Calculated properties

Formula, Space group, Case, Method, Surface energy per unit area [J m-2]
Hf8N, Pnnm, (121) surface, r2SCAN, 2.28
LiIn2AsSe2, I-4m2, (001) surface, r²SCAN+rVV10, 0.48
CaPd4Al, P4/mmm, (100) surface, r2SCAN, 1.41
Pb₄IrCa₁₂, No. 229, (2 1 1) face, r2SCAN, 0.61